Computed values

Hf2 S1 Se2 Te1, freestanding sheet, under an in-plane biaxial strain of +1.6%
functional: PBE
workfunction: 4.89 eV

Hf2 S2 Se4 Ta1, freestanding sheet, under an in-plane biaxial strain of +1.5%
functional: PBEsol
workfunction: 5.06 eV

GeSb2S4, sheet
functional: PBEsol
remark: doubtful
workfunction: 5.00 eV

Hf1 Se2 Sn1 Te2, freestanding sheet, under an in-plane biaxial strain of +1%
functional: PBE
remark: doubtful
workfunction: 5.34 eV

Hf4 S3 Se1 Te4, freestanding sheet, under an in-plane biaxial strain of -1%
functional: PBEsol
remark: doubtful
workfunction: 4.79 eV

S2 Ta1 Te2 Ti1, freestanding sheet, under an in-plane biaxial strain of +2%
functional: LDA
workfunction: 4.97 eV

Mo1 S2 Te2 W1, freestanding sheet, under an in-plane biaxial strain of +4.8%
functional: PBE+SOC
workfunction: 5.03 eV

C1 I1 Y1, freestanding sheet, under an in-plane biaxial strain of +2.4%
functional: LDA
workfunction: 4.68 eV

S1 Te1 Ti1, freestanding sheet, uniaxial ΔL/L0 = -0.75% along the in-plane direction orthogonal to a shortest lattice vector
functional: PBEsol
workfunction: 5.05 eV

Cl1 In1 P1 Ta1, freestanding sheet, under an in-plane biaxial strain of +3%
functional: PBE
remark: doubtful
workfunction: 4.16 eV

Hf1 Se2 Te2 Ti1, freestanding sheet
functional: HSE06
remark: doubtful: this k-mesh is coarse for a metal
workfunction: 4.80 eV

MoReSe4, sheet
functional: r2SCAN
workfunction: 4.47 eV